Simulation summary

| formula | symmetry | system | method | q_Bader(O) for one atom 1.9 Å from the defect center [e] | q_Bader(O) for one atom 2.0 Å from the defect center [e] | q_Bader(Si) for one atom 2.2 Å from the defect center [e] | q_Bader(O) for one atom 2.6 Å from the defect center [e] | Bader charge on a single O atom at 2.7 Å from the defect centre, the lower of 2 distinct values there [e] | O QTAIM charge (single atom, 2.7 Å from the defect centre, higher-valued of 2 site types there) [e] |
|---|---|---|---|---|---|---|---|---|---|
| alpha-quartz SiO2 | P3221 | Zr-for-Si substitution neighboring a H interstitial (Zr_Si–H_i), defect charge of -1 | DFT (r2SCAN) | -1.44 | -1.48 | 3.19 | -1.47 | -1.62 | -1.47 |